Calculated properties

Calculations on Ag3IrY4 (P4/mmm, #123) with PET-OMat-S (machine-learned potential) (remark: without LO-TO splitting) yield a highest Γ-point phonon frequency of 174 1/cm.
With GGA-PBEsol, we obtain for F2OSb2Sr2Zr2 (I4/mmm, #139) (remark: without LO-TO splitting) a highest Γ-point phonon frequency of 504 1/cm.
With PET-MAD-S 1.6 (machine-learned potential), we obtain for Ga2PdSc3 (P4/mmm, #123) (remark: without LO-TO splitting) a highest Γ-point phonon frequency of 226 1/cm.
Calculations on AsGa3In2Sb4 (Imm2, #44) with GGA-PBEsol (remark: without LO-TO splitting) yield a highest Γ-point phonon frequency of 222 1/cm.